Calculated properties

[PBE0-D3(BJ)/SMD//B3LYP-D4 with 12 explicit outer waters] [NbOF2(OH)(H2O)2] = [NbOF2(OH)2(H2O)]⁻ + H⁺ in aqueous solution (remark: the same calculation in ωB97M-V/SMD missed its lab check; the method's mean absolute error on like measurements is 2.2 log units): pK_a at 25 °C = 2.7